Computed values

* monoclinic Ga<sub>2</sub>BeI<sub>4</sub> in Cm, No. 8: r2SCAN+rVV10 conduction-band effective mass along b 0.43 m₀, electron effective mass along [100] 0.76 m₀, m<sub>e</sub>* (⊥ ab) 1.2 m₀
* triclinic Be<sub>2</sub>(BO<sub>3</sub>)(OH)·H<sub>2</sub>O in P1, No. 1: r2SCAN+rVV10 electron effective mass m<sub>e</sub>* at 3° from the (001) normal 0.50 m₀, effective electron mass at 18° to the b* axis 0.56 m₀, electron effective mass at 18° from the a axis 0.58 m₀
* orthorhombic PtCa<sub>2</sub>O<sub>4</sub> in Imma, No. 74: DFT-r2SCAN electron effective mass along [100] 0.70 m₀, conduction-band effective mass along b 1.5 m₀, effective electron mass in the c direction 4.0 m₀
* orthorhombic AlInLi<sub>2</sub>F<sub>6</sub> in Imm2, No. 44: DFT-r2SCAN effective electron mass in the c direction 0.84 m₀, electron effective mass along [100] 1.2 m₀, conduction-band effective mass along b 1.6 m₀
* Pb3MnBr6Cl2 in C2/m: r2SCAN+U+rVV10 conduction-band effective mass along the [101] axis 0.37 m₀, conduction-band effective mass along b 0.55 m₀, conduction-band effective mass at 22° from the c axis 1.4 m₀
* tetragonal Bi<sub>4</sub>Ba<sub>8</sub>O<sub>17</sub> in I4mm, No. 107: DFT-r2SCAN electron effective mass in the ab plane 0.41 m₀
* trigonal RuLaSbO<sub>6</sub> in P312, No. 149: DFT-r2SCAN electron effective mass in the ab plane 4.5 m₀
* monoclinic GaHSe in Cm, No. 8: r2SCAN+rVV10 conduction-band effective mass along b 0.31 m₀, electron effective mass along [100] 0.50 m₀, effective electron mass in the c direction 4.8 m₀
* triclinic C<sub>20</sub>H<sub>24</sub>CoN<sub>14</sub>O<sub>4</sub> in P-1, No. 2: r2SCAN+rVV10 electron effective mass at 8° from the a axis 23 m₀
* trigonal cobalt dibromide in P-3m1, No. 164: r2SCAN+U+rVV10 electron effective mass in the ab plane 8.8 m₀
* orthorhombic Sn<sub>3</sub>SbF<sub>9</sub> in Pbcm, No. 57: DFT-r2SCAN effective electron mass in the c direction 0.66 m₀, electron effective mass along [100] 1.3 m₀, conduction-band effective mass along b 1.5 m₀
* triclinic C<sub>9</sub>H<sub>3</sub>F<sub>5</sub>O<sub>2</sub> in P-1, No. 2: r2SCAN+rVV10 electron effective mass at 3° from the a axis 2.7 m₀, effective electron mass at 16° to the [01−1] direction 26 m₀